Calculated properties

| Formula | Space group | System | Method | Electronic density of states near the Fermi level (within about 0.4 eV) [states/eV per atom] |
|---|---|---|---|---|
| CuS2 | R-3m | - | LDA | 0.392 |
| HfZr2TiSi8 | Amm2 | neutral Hf-on-Zr antisite, 36-atom cell | PBEsol | 0.273 |